RbW (space group Pm-3m, cubic); PW91 (remark: doubtful: the cell and its end members may not have kept one structure); alloy formation energy referenced to the Im-3m phases of rubidium and tungsten 3471 meV atom⁻¹